Computed values

At the r2SCAN level, dissolved Li in RuSi in Pm-3m (rich limits set by the pure elements or spontaneous vacancies, ignoring other compounds) (remark: this method missed its lab check; this route is in doubt) shows an activation energy for Ru-vacancy-mediated diffusion at equilibrium under Ru-rich conditions, referenced to the most stable site of 6.80 eV and an equilibrium activation energy Q for diffusion via Ru vacancies in the Si-rich limit, measured from its lowest-energy site of 5.99 eV.

At the RPBE on r²SCAN geometries level, Li solute in RuTi in No. 221 (rich limits from the elemental reference phases or the onset of spontaneous vacancy formation, neglecting secondary compound phases) (remark: the same calculation in r2SCAN missed its lab check; this route is in doubt) shows an activation energy for Ru-vacancy-mediated diffusion at equilibrium under Ru-rich conditions, referenced to the most stable site of 8.20 eV and an equilibrium activation energy Q for diffusion via Ru vacancies in the Ti-rich limit, measured from its lowest-energy site of 4.87 eV.